Simulation summary

## hexagonal FrInTe₂ (space group P6₃/mmc)
r2SCAN+SOC results
calculated electronic band gap: 0.69 eV

## rhombohedral In₃Al₂NAs₄ (space group R3m), on the lattice of In3Al2NP4
SCAN+rVV10 results
average DOS within approximately ±0.2 eV of the Fermi level: 0.049 states/eV per atom